We ran r²SCAN+rVV10 on rescaled PBEsol geometries on atomic Cl_ads on the (100) face of copper [Fm-3m, No. 225] (unreconstructed, with the step along [011], on the vicinal (9 -1 1) surface with terraces 11.4 Å wide, one Cl per 7.6 Å of step, with Cl at the step, bonded to 2 Cu of the step's edge and 2 Cu of the terrace) (remark: not checked against measurements) and found that its energy relative to its best terrace site is -0.04 eV.